Computed values

When AlH(Me-amd) adsorbed on Al-terminated NiAl(100) (Me-amd: N,N'-dimethylacetamidinate) is calculated with rev-vdW-DF2, the adsorbate C–C bond length is 1.52 Å and the Al–H bond length in the adsorbate is 1.60 Å.